Q: What does GGA-PBE give for SnCSi4 in P1 (remark: doubtful: it includes the strain energy of another functional's geometry)?
A: The formation energy referenced to the Cm phases of SnSi2 and CSi2 is 50.01 meV/atom.

Q: What does r²SCAN give for Sn3CSi8 in Cm (remark: doubtful: it includes the strain energy of another functional's geometry)?
A: The formation energy referenced to the Cm phases of SnSi2 and CSi2 is 14.89 meV/atom.

Task: estimate the GGA-PBE result for SnC3Si8 in Cm (remark: doubtful: it includes the strain energy of another functional's geometry).
Answer: formation energy referenced to the Cm phases of SnSi2 and CSi2 -36.77 meV/atom